First-principles data

- Al1 C2 Mg1 V4 [P-6m2, hexagonal], Tl<sub>Al</sub> defect, 1 in every 4 substituted: PBEsol electronic density of states near the Fermi level (within about 0.4 eV) 0.626 states/eV per atom